Calculations on C12H9Cl2CuN3S (space group Cc) with DFT-HSE06 yield a calculated least direct gap of 1.95 eV.
With DFT-HSE06, we obtain for IrWTe<sub>4</sub> (space group Cm, no. 8) a calculated least direct gap of 0.72 eV.
With DFT-HSE06, we obtain for Mg7SiN6 (space group Ibam) a calculated least direct gap of 2.97 eV and a calculated band gap with spin-orbit coupling of 2.80 eV.
Calculations on MnF<sub>2</sub>·2H<sub>2</sub>O (space group C2/m, no. 12) with DFT-HSE06 yield a calculated least direct gap of 5.24 eV.
Calculations on K<sub>2</sub>NaGaAs<sub>2</sub> (space group Ibam, no. 72) with DFT-HSE06 yield a calculated least direct gap of 1.70 eV and a calculated band gap with spin-orbit coupling of 1.66 eV.
Calculations on BaMoF<sub>7</sub> (space group P2<sub>1</sub>/c, no. 14) with r2SCAN+U yield a calculated least direct gap of 1.82 eV.
With DFT-HSE06, we obtain for Li<sub>8</sub>P<sub>2</sub>S (space group Immm, no. 71) a calculated least direct gap of 2.07 eV and a calculated band gap with spin-orbit coupling of 2.07 eV.
With DFT-HSE06, we obtain for PmSI (space group R-3m, no. 166) (remark: 4f levels left out) a calculated least direct gap of 3.60 eV, a calculated band gap with spin-orbit coupling of 3.18 eV and a calculated least direct gap with spin-orbit coupling of 3.50 eV.
With DFT-HSE06, we obtain for Ba<sub>2</sub>Mn<sub>2</sub>As<sub>2</sub>O (space group C2/m, no. 12) a calculated least direct gap of 1.62 eV.
With DFT-HSE06, we obtain for CsCuSc<sub>2</sub>S<sub>4</sub> (space group Cmcm, no. 63) a calculated least direct gap of 1.89 eV and a calculated band gap with spin-orbit coupling of 1.84 eV.
With DFT-HSE06, we obtain for Mg<sub>2</sub>H<sub>3</sub>F (space group Cmcm, no. 63) a calculated least direct gap of 5.69 eV and a calculated band gap with spin-orbit coupling of 5.36 eV.
Calculations on K2Cd(SeO4)2·2H2O (space group P-1) with DFT-HSE06 yield a calculated least direct gap of 5.33 eV and a calculated band gap with spin-orbit coupling of 5.22 eV.
With DFT-HSE06, we obtain for C<sub>9</sub>H<sub>8</sub>O<sub>2</sub>S (space group P2<sub>1</sub>, no. 4) a calculated least direct gap of 4.34 eV and a calculated band gap with spin-orbit coupling of 4.28 eV.
Calculations on Sr<sub>6</sub>Ir(CN<sub>2</sub>)<sub>2</sub>N<sub>3</sub> (space group P2<sub>1</sub>2<sub>1</sub>2, no. 18) with DFT-HSE06 yield a calculated least direct gap of 1.71 eV.
Calculations on KSr<sub>2</sub>Cr<sub>2</sub>F<sub>11</sub> (space group I4/mmm, no. 139) with DFT-HSE06 yield a calculated least direct gap of 6.03 eV.
With DFT-HSE06, we obtain for K<sub>3</sub>YU<sub>2</sub>O<sub>9</sub> (space group P-3m1, no. 164) a calculated least direct gap of 3.90 eV, a calculated band gap with spin-orbit coupling of 3.42 eV and a calculated least direct gap with spin-orbit coupling of 3.43 eV.
Calculations on the potassium cerium chloride K₂CeCl₈ (space group C2/m, monoclinic) with r2SCAN+rVV10 yield a calculated least direct gap of 1.54 eV.
Calculations on FeGaIrO<sub>6</sub> (space group P-31c, no. 163) with DFT-HSE06 yield a calculated least direct gap of 1.24 eV.
Calculations on LiInSn<sub>2</sub>Br<sub>6</sub> (space group R3, no. 146) with DFT-HSE06 yield a calculated least direct gap of 2.35 eV, a calculated band gap with spin-orbit coupling of 2.22 eV and a calculated least direct gap with spin-orbit coupling of 2.24 eV.
With r2SCAN+rVV10, we obtain for Rh<sub>2</sub>S<sub>2</sub>IBr (space group Cm, no. 8) a calculated least direct gap of 0.82 eV and a calculated band gap with spin-orbit coupling of 0.68 eV.
With DFT-r2SCAN, we obtain for Sm2HfS5 (space group Pnma) (remark: 4f levels left out) a calculated least direct gap of 1.39 eV, a calculated band gap with spin-orbit coupling of 1.36 eV and a calculated least direct gap with spin-orbit coupling of 1.36 eV.
With r2SCAN+rVV10, we obtain for lithium propionate (C<sub>3</sub>H<sub>5</sub>LiO<sub>2</sub>) (space group P2<sub>1</sub>/c, no. 14) a calculated least direct gap of 5.68 eV.
Calculations on KZnPuO5 (space group C2/c) with DFT-HSE06 yield a calculated least direct gap of 2.75 eV.
Calculations on C<sub>16</sub>H<sub>24</sub>CdN<sub>8</sub>O<sub>8</sub> (space group P-1, no. 2) with DFT-HSE06 yield a calculated least direct gap of 4.07 eV and a calculated band gap with spin-orbit coupling of 3.95 eV.